Simulation summary

Ba2ZrHfO6 (P4/mmm), Pmmm initial structure by LDA → relative total energy (P4/mmm phase taken as zero) 0.00 meV atom⁻¹